Relaxed structures from a DFT study of a free-standing (100) film of 6 cation layers cut from non-polar orthorhombic (Pbcn) ZrO2; indexed on a 5.0 × 5.6 × 5.2 Å cell, in-plane lattice relaxed, with areas as cut, bare

They can include metastable forms, forms that only their symmetry keeps from distorting, and reference structures, such as a clean host or a free molecule. Many lattices were held, and may come from another functional. Learned potentials proposed many of the starting structures, and made any amorphous part.

A film (24 O and 12 Zr atoms), relaxed in r2SCAN+rVV10 with the lattice free:
36
Lattice="5.1733 0.3767 0 0.3974 5.2017 0 0 0 28.9" pbc="T T F"
O 0.093 0.145 6.993
O 3.132 4.605 7.158
Zr 3.639 0.948 7.974
Zr 1.461 4.106 8.219
O 0.336 2.458 9.156
O 2.872 2.603 9.172
O 2.571 5.244 9.489
O 5.146 5.394 9.469
Zr 4.086 3.88 10.375
Zr 1.552 1.594 10.75
O 0.54 3.25 11.599
O 3.012 2.663 11.872
O 3.268 5.267 11.888
O 0.383 0.718 12.177
Zr 1.776 4.194 12.959
Zr 3.869 1.335 13.386
O 5.204 4.762 14.089
O 2.323 0.262 14.458
O 2.609 2.863 14.479
O 5.027 2.128 14.894
Zr 4.087 4.012 15.578
Zr 1.604 1.605 15.985
O 0.615 3.335 16.717
O 3.198 0.404 16.813
O 3.003 2.899 17.286
O 0.579 0.594 17.53
Zr 1.584 4.002 18.427
Zr 3.992 1.496 18.453
O 5.367 3.046 19.258
O 3.048 5.339 19.31
O 2.801 2.752 20.021
O 0.415 5.193 20.067
Zr 1.419 1.373 20.858
Zr 4.191 4.152 20.861
O 0.22 2.566 21.896
O 2.995 5.374 21.907
